First-principles data

optB88-vdW gives CeN (space group Fm-3m) a spin moment of Ce of 0.37 μB.